{"formula": "pristine NiAl(110)", "case": "surface Ni atom (bonded to 6 Al and 4 Ni, and to I of the adsorbate; 0.2 Å below the adsorbate-free surface's top heavy atom; one of 6 alike) beside reacted SiI4 (split into Si (on Al and Ni) and 4 × I (on Al and Ni)), θ = 1.08 nm⁻²", "xc": "r²SCAN ΔSCF on r²SCAN+rVV10 geometries", "remark": "its lab check passed, but had no case like this; other products may be lower", "Ni 2p3/2 core-electron binding energy (CEBE) from EF on a scale anchored to one measured line [eV]": 852.81, "Ni 2p3/2 binding energy shift relative to the substrate peak [eV]": -0.06, "initial-state Ni 2p3/2 chemical shift referenced to the substrate signal [eV]": -0.15, "Ni 2p3/2 core-level shift from the substrate line (final-state part only) [eV]": 0.09}
{"formula": "NiSi(010) (clean surface, Pnma indexing, b = shortest axis)", "case": "surface Ni atom (bonded to 4 Si, and to P of the adsorbate; 0.2 Å above the adsorbate-free surface's top heavy atom) beside intact adsorbed PH3, θ = 0.89 nm⁻²", "xc": "RPBE ΔSCF on r²SCAN+rVV10 geometries", "remark": "its lab check passed, but had no case like this; the thin slab distorts; the surface is metastable, as it has a lower form; its calibration, in a metal, may not carry over; at best metastable, as a reacted form is lower", "Ni 2p3/2 core-electron binding energy (CEBE) from EF on a scale anchored to one measured line [eV]": 853.30}